When PtNi3 (Pm-3m) is measured, the saturation moment per atom is 0.38 μB (Cu3Au type (L1_2), ordered, annealed, ordered; extrapolated to 0 K). According to TPSS, L12 PtNi₃ has a total magnetic moment per atom of 0.6 μB/atom.
According to PBEsol+D3(BJ), NpSi₃ in #123 ((001)-plane biaxial strain: +2.4%, cell clamped out of plane) has a total magnetic moment per atom of 0.0 μB/atom.